When ordered K0.5Li0.5F (P4/mmm) is calculated with r2SCAN (remark: doubtful: the cell and its end members may not have kept one structure), the energy of mixing from LiF and KF in the Fm-3m structure is 308.3 meV/atom.